Calculations on Sb4S3 (R-3m) ((0001) biaxial strain, ε = +2%) with r2SCAN+rVV10 yield an energy relative to the unstrained cell of 5.172 meV/atom and a mean in-plane stress, positive in tension of 1.630 GPa.
With PET-OMat-S (machine-learned potential), we obtain for Ta2NbN3 (P-6) (+0.75% biaxial strain in the (0001) plane) an energy relative to the unstrained cell of 2.515 meV/atom and a mean in-plane stress, positive in tension of 4.601 GPa.
With r2SCAN meta-GGA, we obtain for TaMnCoAl (F-43m) ((110) biaxial strain, ε = +0.8%) an energy relative to the unstrained cell of 2.366 meV/atom and a mean in-plane stress, positive in tension of 3.638 GPa.
With HSE06 hybrid DFT, we obtain for Y7Ni2TeSe (Imm2) (+1% uniaxial strain along [001], other dimensions held) an energy relative to the unstrained cell of 0.755 meV/atom and a uniaxial stress, positive in tension of 0.879 GPa.
Calculations on In2TaNbO8 (P2) ((010) biaxial strain, ε = +2.4%) with PET-MAD-S 1.6 (machine-learned potential) yield an energy relative to the unstrained cell of 12.44 meV/atom and a mean in-plane stress, positive in tension of 6.849 GPa.
Calculations on LaY3Ag4O4 (I4mm) (-1% biaxial strain in the (100) plane) with MACE-MPA-0 (machine-learned potential) yield an energy relative to the unstrained cell of 1.882 meV/atom and a mean in-plane stress, positive in tension of -1.582 GPa.
With r2SCAN meta-GGA, we obtain for KLaSn2O6 (P4/mmm) (-1.2% uniaxial strain along [100]) an energy relative to the unstrained cell of 1.831 meV/atom and a uniaxial stress, positive in tension of -3.371 GPa.
With EAM (force field), we obtain for TaW3Cu2 (Cmmm) (uniaxial strain ∥ [010]: +3%) (remark: doubtful: it relaxed to a cell whose proportions differ from the given one's by over 8%) an energy relative to the unstrained cell of 10.89 meV/atom and a uniaxial stress, positive in tension of 7.591 GPa.
Calculations on TaTi3C2Ge2 (Pmm2) (+1.6% uniaxial strain along [001]) with DFT (PBEsol) yield an energy relative to the unstrained cell of 2.581 meV/atom and a uniaxial stress, positive in tension of 3.770 GPa.
With SevenNet-0 (machine-learned potential), we obtain for V3Cr5 (P4/mmm) ((110) biaxial strain, ε = -1%) an energy relative to the unstrained cell of -0.031 meV/atom and a mean in-plane stress, positive in tension of 0.442 GPa.
Calculations on Li2Ti7Nb6O30 (P3) (uniaxial strain ∥ [1-100]: -4.5%) with PET-OMat-S+D3(BJ) (machine-learned potential) yield an energy relative to the unstrained cell of 10.92 meV/atom and a uniaxial stress, positive in tension of -6.639 GPa.
Calculations on B2 NiMn (uniaxial strain ∥ [001]: +2%) with PET-OMat-S (machine-learned potential) yield an energy relative to the unstrained cell of 0.646 meV/atom and a uniaxial stress, positive in tension of 0.761 GPa.
Calculations on Mn3CoGa4 (P4/mmm) (+2% biaxial strain in the (110) plane, other dimensions held) with PET-OMat-S (machine-learned potential) yield an energy relative to the unstrained cell of 7.508 meV/atom and a mean in-plane stress, positive in tension of 4.396 GPa.
Calculations on Hf4TeSe3 (C2) ((010) biaxial strain, ε = +1.6%) with DFT (PBEsol) yield an energy relative to the unstrained cell of 7.079 meV/atom and a mean in-plane stress, positive in tension of 3.606 GPa.
Calculations on Hg7O3Cl2 (Pbcm) ((001) biaxial strain, ε = -2%) with r2SCAN meta-GGA yield an energy relative to the unstrained cell of 4.012 meV/atom and a mean in-plane stress, positive in tension of -1.305 GPa.
Calculations on Zn8AlGa (C2/m) ((001) biaxial strain, ε = -1.5%) with r2SCAN meta-GGA (remark: doubtful) yield an energy relative to the unstrained cell of 2.953 meV/atom.
With DFT (PBEsol), we obtain for Pb6SSe4Te (P3m1) ((0001) biaxial strain, ε = -2.4%) an energy relative to the unstrained cell of 7.051 meV/atom and a mean in-plane stress, positive in tension of -1.592 GPa.
With DFT (PBEsol), we obtain for A15 W (uniaxial strain ∥ [111]: -2%) an energy relative to the unstrained cell of 6.649 meV/atom and a uniaxial stress, positive in tension of -6.101 GPa.
Calculations on CaTiIrAl (P4/nmm) ((110) biaxial strain, ε = -1%) with PET-OMat-S (machine-learned potential) yield an energy relative to the unstrained cell of 1.676 meV/atom and a mean in-plane stress, positive in tension of -1.514 GPa.
Calculations on Zr3Ga4 (Immm) ((001) biaxial strain, ε = -1%) with MACE-MPA-0 (machine-learned potential) yield an energy relative to the unstrained cell of 2.795 meV/atom and a mean in-plane stress, positive in tension of -2.416 GPa.
With DFT (PBEsol), we obtain for Ba2TlNbO6 (R-3) (uniaxial strain ∥ [0001]: -0.8%) an energy relative to the unstrained cell of 0.451 meV/atom and a uniaxial stress, positive in tension of -1.237 GPa.
Calculations on wurtz-stannite AgCd2GaS4 (uniaxial strain ∥ [001]: -3.6%, transverse dimensions constant) with PET-OMAD-S+D3(BJ) (machine-learned potential) yield an energy relative to the unstrained cell of 10.10 meV/atom and a uniaxial stress, positive in tension of -4.074 GPa.
Calculations on Ni3Sn4 (C2/m) (uniaxial strain ∥ [100]: -2.4%) with SevenNet-l3i5 (machine-learned potential) yield an energy relative to the unstrained cell of 2.563 meV/atom and a uniaxial stress, positive in tension of -1.888 GPa.
With PET-OMat-S (machine-learned potential), we obtain for rutile VO2 (applied [110]–[001] shear of +2.25%) (remark: doubtful: it relaxed to a cell whose proportions differ from the given one's by over 8%) an energy relative to the unstrained cell of 1.813 meV/atom and a shear stress of 2.536 GPa.